DFT results

We ran PBEsol on KLaTi2O6 (space group Amm2) (+2.4% shear strain between [001] and [100]) and found that its calculated VBM–CBM gap is 2.11 eV.

We ran PBEsol on orthorhombic HfO8Zr3 (space group Amm2, orthorhombic) (-0.5% (010) biaxial strain) (remark: doubtful) and found that its harmonic average of the effective mass of holes over crystal directions is 1.652 m₀.